First-principles data

compound & space group & method & result \\
\hline
Pd$_{2}$AuZn$_{5}$ & I4/mmm & r2SCAN & reflectance at 450 nm 51 %; reflectance at 550 nm 70 %; reflectance at 633 nm 85 %; reflectance at 650 nm 86 % \\
Ca$_{2}$Fe$_{2}$O$_{7}$ & Fd$\bar{3}$m & r2SCAN+U & occupation n_3d per Fe atom 5.6; mean energy of the filled iron 3d states measured from the Fermi level -5.98 eV; occupation n_2p per O atom 5.0; mean energy of the filled oxygen 2p states measured from the Fermi level -2.48 eV \\
In$_{5}$Ga$_{2}$ & P4/mbm & r2SCAN & avg. Bader charge (In) 0.05 e; avg. Bader charge (Ga) -0.13 e \\
monoclinic PtVSe4 & Cm, No. 8 & r2SCAN+rVV10 & second-order elastic constant C$_{44}$ 42.6 GPa; second-order elastic constant C$_{55}$ 11.1 GPa; second-order elastic constant C$_{66}$ 11.7 GPa; second-order elastic constant C$_{15}$ 1.7 GPa; second-order elastic constant C$_{25}$ -3.7 GPa; second-order elastic constant C$_{35}$ -16.7 GPa \\
Na$_{2}$Mn$_{3}$Br$_{6}$Cl$_{2}$ & R$\bar{3}$m & r2SCAN+U+rVV10 & absolute value of eQV_zz/h at the manganese nucleus 6.35 MHz; highest-frequency Mn NQR line 1.80 MHz; bromine electric field gradient (V$_{zz}$) -13.4 ×10²¹ V/m²; electric field gradient asymmetry η at the bromine nucleus 0.02; absolute value of eQV_zz/h at the bromine nucleus 99.9 MHz; highest-frequency Br NQR line 49.9 MHz \\
Y2PtAl6Si4 & R-3m & r2SCAN & ε$_{1}$ at 633 nm 7.9; optical dielectric constant (imaginary part, 633 nm) 25 \\
VFe$_{2}$Rh$_{3}$ & Cmmm & r2SCAN & formation enthalpy -0.27 eV/atom \\
Rb$_{2}$NiO$_{2}$ & I4/mmm & r2SCAN+U & mean Rb Bader volume 27.0 Å^3; mean Ni Bader volume 21.9 Å^3; mean O Bader volume 18.5 Å^3 \\
La$_{4}$SbNSe$_{2}$ & Cmcm & r2SCAN+rVV10 & free-carrier plasma energy without interband screening 2.09 eV; minimum Drude plasma frequency over polarization directions 1.41 eV; lowest plasmon excitation energy 11.71 eV; solar energy absorption of an opaque layer 66 %; T$_{vis}$ of a 10 nm film 55 %; width of the hyperbolic region 0.00 eV \\
Pr4C2Cl5 & Immm & r2SCAN & avg. Bader charge (Pr) 1.74 e; avg. Bader charge (C) -1.42 e; avg. Bader charge (Cl) -0.82 e \\
CsC$_{3}$N$_{3}$Se$_{3}$ & C2/c & HSE06 & calculated minimum vertical gap between the valence and conduction bands 2.35 eV; bandgap calculated with spin–orbit coupling (SOC) 2.33 eV \\
ScRhO$_{3}$ & P2$_{1}$/c & r2SCAN with spin–orbit coupling & energy separation of the spin-split valence bands 0.00 meV; α (VB spin splitting) 0.00 eV Å; conduction-band spin splitting 0.00 meV; CB spin-splitting coefficient α 0.00 eV Å \\
tungsten dioxydiiodide (WO$_{2}$I$_{2}$) & P4/mmm & r2SCAN+rVV10 & nearest-neighbour bond length d(W–O) 1.89 Å; nearest-neighbour bond length d(W–I) 2.70 Å \\
LaGeN$_{2}$ & C2/c & r2SCAN & E$_{hull}$ 64 meV per atom; cohesive energy 5.23 eV/atom; mass density 6.20 g/cm³ \\
Gd$_{2}$Au$_{2}$Sn & P4/mbm & r2SCAN & modulus of the Gd atomic spin moment with SO coupling 7.06 μ_B \\
Cr$_{5}$O$_{2}$(PO$_{4}$)$_{2}$ & P$\bar{1}$ & r2SCAN+U & second-order elastic constant C$_{45}$ 8.5 GPa; second-order elastic constant C$_{46}$ 3.5 GPa; second-order elastic constant C$_{56}$ -0.6 GPa \\